AM05 run on Zr₂Sc₂Se₃S₃ in Pm, no. 6 (remark: doubtful: it includes the strain energy of another functional's geometry) finished: energy of mixing from ScZrSe3 and ScZrS3 in the P-6c2 structure = 3.114 meV/atom